Computed values

r2SCAN meta-GGA run on Fr2CuAgTiTe4 (C222, #21) finished: average electron effective mass = 0.99 m₀
MACE-MPA-0 (machine-learned potential) run on TaCoGe (P4/nmm, #129) finished: mean atomic volume = 14.4 Å^3/atom
GW (G0W0 from HSE06) run on LiAgZnSiSe3Te (P1, #1) finished: calculated direct band gap = 2.333 eV
DFT-LDA run on LaCo2Ge2 (I4/mmm) finished: density of electronic states g(E) within roughly 0.4 eV on either side of the Fermi level = 0.891 states/eV per atom
DFT (PBEsol) run on Sr2MgCrO6 (I4/m, #87) finished: lattice parameter a = 5.423 angstrom, lattice parameter c = 7.728 angstrom, crystallographic density D_x = 5.079 g/cc, average nearest-neighbor distance ⟨d_NN⟩ = 2.000 angstrom
PET-OMat-S (machine-learned potential) run on MgSnSe3 (R-3, #148) finished: E_form = -0.63 eV atom⁻¹
SevenNet-l3i5 (machine-learned potential) run on BaTa2Se6 (P-31m, #162) finished: mean atomic volume = 30.2 Å^3/atom
DFT (PBEsol) run on WPd3 (I4/mmm, #139), at 10 GPa finished: wavenumber of the lowest-lying optical phonon at the Brillouin zone centre (negative if imaginary) = 138.5 1/cm